With LAK on r2SCAN geometries, we obtain for an In atom (bonded to 6 O; 3.80 Å from the defect) at interstitial H (charge +1; as a hydroxyl; nearest metals Ga at 2.3 Å, Ga at 2.5 Å, In at 3.2 Å, Ga at 3.4 Å and In at 3.5 Å) in a-InGaZnO4 model prepared by cooling at 270 K/ps (remark: such values missed their lab check, which had only other elements; a learned potential made the glass; includes a lasting rearrangement of the glass) a quadrupole coupling C_Q of ¹¹⁵In of -139 MHz.
Calculations on the reaction C4H9* + H2 → C4H10 + H* at a full inhibitor layer of butanethiol (bound by BuSH → C4H9* + S* + ½ H2; 2.7 per nm²) on bare W(110) (1.48 nm² cell) with optB88-vdW//r2SCAN+rVV10 (remark: r2SCAN+rVV10 missed its lab check on layers' densities and losses) yield a reaction energy (from the separated reactants to the adsorbed products) of -0.98 eV, a reaction energy (from the separated reactants to the separated products) of -0.35 eV and a desorption energy of the gaseous product of 0.63 eV.
Calculations on a fluorine-on-nitrogen substitution in wurtzite GaN (charge 0, atom: Ga with 3 N at 1.99 to 2.06 Å, 2.8 Å from the defect) with r2SCAN ΔSCF (remark: such values missed their lab check, which had only other elements) yield a core-level Ga 2p binding-energy shift (relative to the perfect crystal) of -0.62 eV, an initial-state part of the Ga 2p shift (relative to the perfect crystal) of -0.23 eV and a final-state (screening) part of the Ga 2p shift (relative to the perfect crystal) of -0.39 eV.
Calculations on h-BN-like bulk GaN (layers kept flat) with 12.5% of the cations replaced by Zn and 4.17% of the N atoms removed for charge compensation (stress-free, one quasi-random Ga42Zn6N46 cell) with DFT (PBEsol) (remark: not checked against measurements) yield an energy relative to the wurtzite phase of 395.3 meV per formula unit.
Calculations on the loss of one H atom from adsorbed NH3 to the Rh(111) surface, leaving NH2* and H*, at a chlorine precoverage of 7.0 atoms per nm² (1.01 nm² cell) with r2SCAN+rVV10//rev-vdW-DF2 (remark: the same calculation in rev-vdW-DF2 missed its lab check on clean surfaces' barriers; the slab's lower magnetic state isn't used) yield an activation barrier from the adsorbed reactant of 1.97 eV, a reverse activation barrier from the separately adsorbed products of 0.98 eV, an energy of the transition state relative to the gas-phase reactant of 0.72 eV and an energy of the transition state less that on the clean surface, both relative to the gas of 0.61 eV.
With DFT (PBEsol), we obtain for the band of the O-H stretch of hydrogen-bonded OH bonded to Si (the 2nd highest in wavenumber of 3 such; one mode per cell) at the reacting site before the step O-H* + SiMe3Cl → O-SiMe3* + HCl on a-SiO2 (4.1 OH/nm²) (1.5 nm² cell) (remark: not checked against measurements; one small patch, and a learned potential made the glass) an infrared intensity (per cell, field normal to the surface) of 1.3 km/mol.
With optB88-vdW//rev-vdW-DF2, we obtain for BH2N(CH3)2(ads) → BHN(CH3)2(ads) + H(ads) on the Mo(321) surface (remark: the same calculation in rev-vdW-DF2 missed its lab check) an activation barrier from the adsorbed reactant of 0.31 eV and an energy of the transition state relative to the gas-phase reactant of -1.93 eV.
With PBEsol on HSE06 geometries, we obtain for a hafnium-site vacancy in monoclinic HfO2 in P2_1/c (charge +1, spin 1/2, about C1 symmetry, nucleus: Hf with 7 O at 2.04 to 2.22 Å, 2.22 Å from the atom with the most spin) (remark: a lower, rearranged state exists; the state is in doubt) a net spin on the atom (in its Voronoi cell) of -0.004 electrons.
With r2SCAN+rVV10, we obtain for an antiparallel bilayer of ZrSe2 with its upper layer shifted 5/12 of the cell's long diagonal from AbC CbA stacking (at -2% biaxial strain, sites lettered from the bottom, anions in capitals, AbC AcB is at 1/3) (remark: not checked against measurements) an energy relative to AbC AcB stacking of 7.08 meV per unit cell, an interlayer spacing between the facing atomic planes of 3.204 Å and an electrostatic potential step (vacuum above minus below) of 53.2 mV.
Calculations on Ni(CH2CHCH2)2* + O* -> Ni(CH2CHCH2)(CH2CHCH)* + OH* on Ni (111) with RPBE//rev-vdW-DF2 yield an activation barrier from the separately adsorbed reactants of 1.10 eV.
Calculations on the reaction Ge2H6(g) → Ge2H5* + H* (dissociative adsorption) at the two atoms of one dimer (bare Si and bare Si) on Si(001) 2x1 (rest of the surface covered with Cl) (2.36 nm² cell) with transition-state theory on r2SCAN+rVV10 (remark: this method missed its lab check on barriers) yield a log10 of the rate of crossing the barrier in s⁻¹ (from the gas at 1 Torr, per free site, 600 °C) of 4.3, a log10 of the rate of crossing the barrier in s⁻¹ (from the gas at 1 Torr, per free site, 800 °C) of 3.9, a log10 of the rate of crossing the barrier in s⁻¹ (from the gas at 1 Torr, per free site, 1000 °C) of 3.6, a log10 of the rate constant of crossing the barrier in s⁻¹ (from the adsorbed state, 400 °C) of 10.7, a log10 of the rate constant of crossing the barrier in s⁻¹ (from the adsorbed state, 600 °C) of 11.2 and a log10 of the rate constant of crossing the barrier in s⁻¹ (from the adsorbed state, 800 °C) of 11.5.
Calculations on the gas-phase DI process e⁻ + MnCl(CO) → 2e⁻ + MnCl⁺ + CO with r2SCAN-D4//ωB97X-D3(BJ) (remark: not checked against measurements) yield a thermochemical threshold energy at 0 K of 8.89 eV.
With HSE06 hybrid DFT, we obtain for N migration by the interstitial mechanism in cubic BAs in F-43m (path: the lowest for long-range travel, charge -1) (remark: not checked against measurements) a migration barrier of 1.57 eV.
With RPBE//rev-vdW-DF2, we obtain for Sc7Cl12 in R-3 (remark: not checked against measurements; has imaginary modes; its phonons are doubtful; open d shells are described poorly without a U) a harmonic free energy of formation at 200 °C (from solid Sc and Cl2 gas at 1 bar) of -1.414 eV/atom, a harmonic free energy of formation at 300 °C (from solid Sc and Cl2 gas at 1 bar) of -1.363 eV/atom and a harmonic free energy of formation at 400 °C (from solid Sc and Cl2 gas at 1 bar) of -1.312 eV/atom.
Calculations on an S atom (in C4H4S; bonded to C, and to 2 Ru of the surface) of reacted thiophene (rearranged) on bare Ru(0001) (coverage 0.99 per nm²) with RPBE ΔSCF on r2SCAN+rVV10 geometries (remark: its lab check passed, but had no case like this; other products may be lower) yield a core-level S 2p3/2 binding energy (from the Fermi level, calibrated to one measured line) of 162.43 eV.
With transition-state theory on ωB97M-V//r2SCAN+rVV10, we obtain for tricarbonyl(cycloheptatriene)molybdenum adsorbed on a full inhibitor layer of acetic acid (bound by AcOH + NH2* → C2H3O2* + NH3; 4.3 per nm²), less one molecule per cell, on amorphous Si3N4 surface with 4.3 NH2 nm⁻² and 4.3 NH nm⁻² (1.16 nm² cell, gas at 10 Pa) (remark: not checked against measurements; one patch of a glass that a learned potential made; the slab has a lower form; with estimated vibrations) a log10 of the equilibrium fractional coverage by the intact molecule, ignoring reactions (250 °C) of -5.7.
Calculations on HNEtMe adsorbed on bare TiN(100) (coverage 0.86 per nm², intact) with r2SCAN+rVV10 yield a deformation energy of the surface of 0.09 eV, a deformation energy of the adsorbate of 0.09 eV, an interaction energy of the deformed adsorbate and surface of -1.35 eV and a nonlocal dispersion term of the adsorption energy of -0.41 eV.
Calculations on a phosphorus-on-aluminum substitution in wurtzite AlN (charge +1, spin 1/2, about Cs symmetry, nucleus: Al with 4 N at 1.87 to 1.95 Å, 3.13 Å from the atom with the most spin, mean of 2 alike) with r2SCAN on HSE06 geometries (remark: this charge is never the stable one; the isotropic part lacks core polarization) yield an isotropic ²⁷Al hyperfine coupling a of 14.8 MHz and an axial ²⁷Al hyperfine coupling b (A∥ = a + 2b) of 1.35 MHz.